First-principles data

| formula | symmetry | case | theory | remark | result |
|---|---|---|---|---|---|
| La<sub>2</sub>MgGeO<sub>6</sub> | R-3, No. 148 | aluminum substituting for germanium, site fraction 1/4 | HSE06 | doubtful: it includes the strain energy of another functional's geometry | substitutional energy -0.5 eV |
| Cd<sub>2</sub>Rb<sub>2</sub>SSe<sub>2</sub> | C2/m, No. 12 | - | HSE06 | - | lattice parameter a 14.50 Å; lattice parameter b 4.391 Å; c-axis length 8.389 Å; density 4.338 g cm⁻³; mean nearest-neighbour (NN) spacing 2.765 Å; ∠(a, c) of the conventional cell 122.9 deg |
| (100)-oriented CsHO surface | Pnma, No. 62 | film 6.6 angstroms in thickness | r2SCAN+rVV10 | - | calculated lowest direct band-gap energy E<sub>dir</sub> 3.298 eV |
| W<sub>2</sub>LaSi<sub>2</sub>C | P4/mmm, No. 123 | bismuth substituting for silicon, site fraction 1/8 | MS2 | - | DOS within ~0.4 eV of E<sub>F</sub> 0.459 states/eV per atom |
| BaMg4Ge3 | P4/mmm | neutral Ge vacancy (5-fold site), 32-atom cell, from the pure elements | LDA | doubtful: it includes the strain energy of another functional's geometry | formation energy 2.1 eV |
| Y2PbTe4 | C2/m | - | GGA-PBEsol | - | minimum optical phonon frequency ω<sub>min</sub> at the Γ point (imaginary modes negative) 46.01 cm^-1 |
| LN-type zinc metatitanate | - | carbon substituting for zinc, site fraction 1/8 | N12 | doubtful: it includes the strain energy of another functional's geometry | substitutional energy 4.1 eV |
| (010)-oriented HgK<sub>2</sub>Te<sub>2</sub> surface | C2/m, No. 12 | film 10.6 angstroms in thickness | HSE06 | - | calculated band gap 2.5 eV |
| PdRhIr<sub>5</sub>Cr | P4/mmm, No. 123 | - | PET-OMat-S (machine-learned potential) | - | formation energy referenced to the P4/mmm phases of CrRh<sub>6</sub>Pd and CrIr<sub>6</sub>Pd 11.62 meV atom⁻¹ |
| (010)-oriented Al<sub>2</sub>Pd<sub>8</sub>Hf surface | Immm, No. 71 | film 10.3 angstroms in thickness | r2SCAN+SOC | - | E<sub>vac</sub> − E<sub>F</sub> 4.5 eV |
| PdCo<sub>6</sub> | R-3m, No. 166 | nickel substituting for cobalt (site 1 of 3), 16.7% Ni substitution | AM05 | - | DOS within ~0.4 eV of E<sub>F</sub> 1.171 states/eV per atom; spin polarization near E<sub>F</sub> -68.66 %; net spin magnetisation per cell 9.349 Bohr magnetons; maximum local spin moment 1.779 Bohr magnetons |
| CeRu2P2 | I4/mmm | (100) surface, 6.0 Å film | HSE06 | doubtful: the cell's symmetry or starting geometry may have kept it from a lower structure | DOS within ~0.2 eV of E<sub>F</sub> 0.601 states/eV per atom |
| Rb2MnI6 | Fm-3m | (111) surface, 19.2 Å film | r2SCAN+rVV10 | - | net magnetization 0.3 μB per atom |
| AgAu<sub>2</sub> | Pnma, No. 62 | - | WC | doubtful: it includes the strain energy of another functional's geometry | formation energy per atom 0.0 eV/atom |
| CsNa2Bi | P-3m1 | (10-11) surface, 8.9 Å film | LDA | - | IP 2.9 eV |
| In<sub>5</sub>Ag | P4/mmm, No. 123 | magnesium substituting for indium (site 3 of 3), site fraction 1/20 | r2SCAN+SOC | doubtful: it includes the strain energy of another functional's geometry | substitutional energy -0.4 eV |
| Ti3TaRu2 | P4/mmm | (110) surface, 4.3 Å film | r2SCAN+SOC | - | DOS within ~0.2 eV of E<sub>F</sub> 0.948 states/eV per atom |
| MgIn2HfO6 | R3 | neutral In-on-Hf antisite, 40-atom cell | HLE16 | - | net spin magnetisation per cell 1.003 Bohr magnetons; maximum local spin moment 0.147 Bohr magnetons |
| (100)-oriented GaVHf surface | P4/nmm, No. 129 | film 7.4 angstroms in thickness | GGA-PBEsol | - | surface formation energy 2.4 J/m2 |
| Ta<sub>3</sub>Ti | P4/mmm, No. 123 | - | BEEF-vdW | - | DOS within ~0.4 eV of E<sub>F</sub> 1.536 states/eV per atom |
| (110)-oriented Zn<sub>2</sub>Y<sub>3</sub>Si<sub>4</sub> surface | C2/m, No. 12 | film 11.3 angstroms in thickness | HSE06 | - | E<sub>vac</sub> − E<sub>F</sub> 3.4 eV |
| Ir<sub>3</sub>VTi<sub>4</sub> | I4/mmm, No. 139 | - | r²SCAN | - | DOS within ~0.2 eV of E<sub>F</sub> 0.432 states/eV per atom |
| TiNi4P2 | P42/mnm | As substituting for P, 1 in 8 | PBEsol+DMFT | - | maximum PM-phase persistent d-shell moment 0.242 Bohr magnetons; largest instantaneous d-shell magnetic moment 1.637 Bohr magnetons |
| orthorhombic gadolinium indate | - | neutral missing gadolinium atom, supercell of 40 atoms | LC-ωPBE | doubtful: the run may have ended in a false, metastable or unconverged electronic or spin state | net spin magnetisation per cell 46 Bohr magnetons |